Simulation summary

1. Li₃Zn (space group Fm-3m, no. 225): DFT (PBEsol) density of states within about 0.2 eV of the Fermi level 0.454 states/eV per atom, mean Fermi velocity 7.434 10⁵ m/s, shear modulus (Hill average) 9.38 GPa, Young's modulus (Hill average) 25.04 GPa, elastic constant C11 28.07 GPa, elastic constant C12 23.77 GPa